| compound | space group | system | theory | surface energy γ [J/m²] |
|---|---|---|---|---|
| tetragonal YRh2B2C | I4/mmm, #139 | (110) face | r2SCAN | 1.9 |
| HfZrP | P63mc | (0001) surface | r2SCAN | 1.9 |
| tetragonal YPd2Ge2 (yttrium palladium germanide) | I4/mmm, #139 | (112) face | r2SCAN | 1.2 |
| γ-CuBe | - | (110) face | PBE | 1.8 |